First-principles data

PBE0-D3(BJ) on r2SCAN+rVV10 geometries run on hydrogenated amorphous silicon carbide (SiC:H) with 42% H (modelled as Si40C44H60), reaction Si-Si + HBr → Si-Br + H-Si of one molecule with one Si-Si bond, at one 2.39 Å bond picked as typical, with the attacked Si bonded to 1 H, 2 C and 1 Si, and the leaving Si to 2 C and 2 Si at angles of 95°, 115° and 130° to the bond (remark: the same calculation in r2SCAN+rVV10 missed its lab check on reaction energies; the glass is a bond-switching model) finished: Δ_rE relative to the infinitely separated molecule and glass, negative if exoergic = 1.03 eV
DFT (r2SCAN) run on Pd2Si in P-62m, #189, free-standing wire, 0.87 nm across and running along [2-1-10],, 27 atoms per unit cell, composition Pd18Si9, T = 300 K, transport along the wire axis (remark: not checked against measurements; partly reconstructed from the ideal cut; very sensitive to the Fermi level) finished: ballistic conductance G_b = 3.15 G₀, ballistic conductance per unit cross-sectional area = 0.413 ×10¹⁵ S/m², (G_bal/A)/(G_bal/A)_bulk = 1.16, CRTA conductivity divided by the bulk value at identical τ = 0.975